Computed values

At the r²SCAN+rVV10 level, the (110) surface of ScZr2Sb in I-4 shows a surface energy per unit area of 1.4 J/m2.
According to r²SCAN, Y₅Au₂Si₂ (201) in Cmce, #64 has a surface energy per unit area of 1.2 J/m2.
At the r²SCAN+rVV10 level, CuV₂Te₄ (311) in Fd3̄m, #227 shows a surface energy per unit area of 0.6 J/m2.
At the r²SCAN level, Sr₈RhZr₇O₂₄ (021̄) in P1̄, #2 shows a surface energy per unit area of 1.2 J/m2.
At the r²SCAN level, Pt₆ZnIn (111) in P4/mmm, #123 shows a surface energy per unit area of 1.6 J/m2.
According to r²SCAN, fluorite-type PtSn₂ (211) has a surface energy per unit area of 0.7 J/m2.
According to r²SCAN, Lu₅Si₃C (112̄1) in P6₃/mcm, #193 has a surface energy per unit area of 1.4 J/m2.
At the r²SCAN level, InV₂O₅ (110) in Cmcm, #63 shows a surface energy per unit area of 1.0 J/m2.